O_i in a-In-Ga-O (In:Ga = 3:1), at a site where it rests at charge 0 as a peroxide ion, with O bonded to Ga at 2.04 Å, In at 2.14 Å, and O bonded to In at 2.16 Å, In at 2.32 Å, In at 2.40 Å by HSE06 (relaxed in HSE06) (remark: a learned potential made the glass; not checked against measurements, and a related check on crystals missed; one site in one model; includes a lasting rearrangement of the glass) -> transition level below conduction band (0/-1) -0.01 eV
substitutional F on the O site in amorphous In-Zn-O (In:Zn = 1:2), at an O site originally bonded to Zn at 1.92 Å, Zn at 1.99 Å, Zn at 2.08 Å, In at 2.10 Å by hybrid DFT (HSE06) (remark: a learned potential made the glass; not checked against measurements; one site in one model; one of its charges may have a lower form) -> transition level below conduction band (+1/-1) -1.11 eV
interstitial H in amorphous In-Sn-Zn oxide (In:Sn:Zn = 4:1:1), 150-atom sample no. 5 by hybrid DFT (HSE06) (remark: a learned potential made the glass; not checked against measurements; the RPA puts such levels lower in energy) -> transition level below conduction band (+1/-1, between each charge's most stable site, counting only the hydride at -1) -1.35 eV, transition level below conduction band (+1/-1, between each charge's most stable site) -0.94 eV
O_i in a-Ga-Zn-O (Ga:Zn = 1:1), at a site where it rests at charge 0 as a peroxide ion, with O bonded to Ga at 1.93 Å, Zn at 2.02 Å, and O bonded to Zn at 1.96 Å, Zn at 1.96 Å by hybrid DFT (HSE06) (remark: a learned potential made the glass; not checked against measurements, and a related check on crystals missed; a single hole may be bound too weakly; one site in one model; may include the glass's own relaxation) -> transition level below conduction band (0/-1) 1.23 eV, transition level below conduction band (-1/-2) 1.62 eV, transition level above valence band (0/-1) 1.91 eV, transition level above valence band (-1/-2) 1.52 eV
interstitial O in amorphous In-Ga-Zn-O with an In:Ga:Zn atomic ratio of 2:3:1, at a site where it rests at charge 0 as a peroxide ion, with O bonded to Ga at 2.09 Å, In at 2.26 Å, In at 2.42 Å, and O bonded to In at 2.18 Å, In at 2.28 Å by DD-PBE0 (remark: a learned potential made the glass; not checked against measurements, and a related check on crystals missed; one site in one model; includes a lasting rearrangement of the glass) -> transition level below conduction band (0/-2) 1.68 eV, transition level above valence band (0/-2) 2.16 eV
substitutional N on the O site in amorphous Ga-Zn-O (Ga:Zn = 1:2), at an O site originally bonded to Ga at 1.89 Å, Ga at 1.95 Å, Zn at 2.09 Å, Zn at 2.15 Å by HISS (remark: a learned potential made the glass; not checked against measurements, and a related check on crystals missed; a single hole may be bound too weakly; one site in one model; may include the glass's own relaxation) -> transition level below conduction band (+1/0) 1.20 eV, transition level below conduction band (0/-1) 1.53 eV, transition level above valence band (+1/0) 2.50 eV, transition level above valence band (0/-1) 2.17 eV
H_i in a-In-Mg-O (In:Mg = 5:1), 145-atom sample no. 3 by HISS (remark: a learned potential made the glass; not checked against measurements) -> transition level below conduction band (+1/-1, between each charge's most stable site, counting only the hydride at -1) -1.02 eV, transition level below conduction band (+1/-1, between each charge's most stable site) -0.82 eV
interstitial O in a-InGaZnO<sub>4</sub> cooled at a rate of 270 K ps⁻¹, at a site where it rests at charge 0 as a peroxide ion, with O bonded to Ga at 1.84 Å, Zn at 2.01 Å, and O bonded to In at 2.13 Å by DFT (r2SCAN) (remark: a learned potential made the glass; not checked against measurements, and a related check on crystals missed; the RPA puts such levels lower in energy; one site in one model) -> transition level below conduction band (0/-2) 0.95 eV
2H-MoS2 [P63/mmc], interstitial Ta by DD-RSH-CAM (remark: a lower state may be missing; spin-orbit coupling matters here, and is left out; a less sure level; less sure for a partly filled d or f shell; a charge may not be stable; this method missed its lab check) -> transition level below conduction band (+2/+1) 0.36 eV, transition level below conduction band (+1/0) 0.27 eV
HZO [Cmmm], Zn<sub>i</sub> defect by hybrid DFT (HSE06) (remark: a lower state may be missing; a less sure level; a charge may not be stable; the host's gap may be too narrow; this method missed its lab check) -> transition level below conduction band (+2/+1) 0.27 eV, transition level below conduction band (+1/0) 0.23 eV
Cl occupying the oxygen site in amorphous 3:1:1 In-Ga-Zn oxide, mean over sites by HISS (remark: a learned potential made the glass; not checked against measurements; some sites trap no further electrons; some of its traps are shallow in r2SCAN, and may ionise in a larger cell) -> transition level below conduction band (+1/-1) -0.94 eV
rhombohedral YOF [R-3m], Si on F's site by r2SCAN with HSE06 band edges (remark: a charge may not be stable; an unsure finite-size correction; the carriers may be the host's own; the host's gap may be too narrow; the carriers probably lie mostly on the host's atoms) -> transition level below conduction band (-3/-4) 0.06 eV
interstitial H in amorphous In-Al-Zn oxide (In:Al:Zn = 3:1:2), 154-atom sample no. 2 by DD-PBE0 (remark: a learned potential made the glass; not checked against measurements) -> transition level below conduction band (+1/-1, between each charge's most stable site, counting only the hydride at -1) -0.54 eV, transition level below conduction band (+1/-1, between each charge's most stable site) -0.14 eV
substitutional F on the O site in amorphous Ga-Zn-O (Ga:Zn = 5:1), at an O site originally bonded to Ga at 1.84 Å, Ga at 1.88 Å, Ga at 1.90 Å by DD-PBE0 (remark: a learned potential made the glass; not checked against measurements; one site in one model; includes a lasting rearrangement of the glass) -> transition level below conduction band (+1/-1) 0.50 eV
substitutional Cl on the O site in amorphous In-Ga-O (In:Ga = 1:1), at an O site originally bonded to Ga at 1.88 Å, Ga at 1.90 Å, In at 2.18 Å by HISS (remark: a learned potential made the glass; not checked against measurements; one site in one model; one of its charges may have a lower form; may include the glass's own relaxation) -> transition level below conduction band (+1/-1) -0.38 eV
O_i in a-In-Zn-O (In:Zn = 5:1), at a site where it rests at charge 0 as a peroxide ion, with O bonded to Zn at 1.95 Å, In at 2.36 Å, and O bonded to Zn at 2.12 Å, In at 2.15 Å by DFT (r2SCAN) (remark: a learned potential made the glass; not checked against measurements, and a related check on crystals missed; a single hole may be bound too weakly; one site in one model; includes a lasting rearrangement of the glass) -> transition level below conduction band (0/-1) 0.20 eV, transition level below conduction band (-1/-2) 0.58 eV, transition level above valence band (0/-1) 0.69 eV, transition level above valence band (-1/-2) 0.32 eV
O_i in a-In-Zn-O (In:Zn = 2:1), at a site where it rests at charge 0 as a peroxide ion, with O bonded to Zn at 2.02 Å, In at 2.31 Å, and O bonded to In at 2.12 Å, Zn at 2.15 Å, Zn at 2.16 Å by HSE06 (relaxed in HSE06) (remark: a learned potential made the glass; not checked against measurements, and a related check on crystals missed; one site in one model; includes a lasting rearrangement of the glass; a lower form of another sort isn't counted) -> transition level below conduction band (-1/-2) 1.01 eV, transition level above valence band (-1/-2) 0.89 eV
single O<sub>2</sub> molecule in an interstitial position in amorphous 2:1 In-Ga oxide, at a site beside a void where it rests at charge 0 as a triplet O2 molecule, with O bonded to In at 2.33 Å, In at 2.52 Å, and O bonded to In at 2.64 Å, In at 2.65 Å by DFT (r2SCAN) (remark: a learned potential made the glass; not checked against measurements, and a related check on crystals missed; one site in one model) -> transition level below conduction band (-1/-2) 0.57 eV
interstitial H in amorphous In-Sb oxide (In:Sb = 5:1), mean over sites by DD-PBE0 (remark: a learned potential made the glass; not checked against measurements) -> transition level below conduction band (+1/-1, counting only the hydride at -1) -1.16 eV
interstitial O in amorphous In-Zn oxide (In:Zn = 1:3), at a site where it rests at charge 0 as a peroxide ion, with O bonded to Zn at 2.01 Å, Zn at 2.09 Å, In at 2.21 Å, and O bonded to Zn at 1.97 Å, In at 2.15 Å by HISS (remark: a learned potential made the glass; not checked against measurements, and a related check on crystals missed; one site in one model) -> transition level below conduction band (0/-2) 0.79 eV, transition level above valence band (0/-2) 2.25 eV
O-site vacancy in the amorphous phase of SnO<sub>2</sub>, mean over sites by DFT (r2SCAN) (remark: a learned potential made the glass; not checked against measurements; the RPA puts such levels lower in energy; some of its traps are shallow in r2SCAN, and may ionise in a larger cell; at some sites another trap is over 1 eV lower) -> transition level below conduction band (+2/0) -0.88 eV, transition level below conduction band (+2/0, after any downhill hop at each charge) -1.01 eV, transition level below conduction band (+2/0, with both charges kept at one site) -0.59 eV
Sb-on-B substitutional defect paired with a neighbouring H adatom in unsupported monolayer h-BN by hybrid DFT (HSE06) (remark: the conduction band edge is a weakly bound state; such values missed their lab check) -> transition level below conduction band (+1/0) 4.07 eV, transition level below conduction band (0/-1) 1.22 eV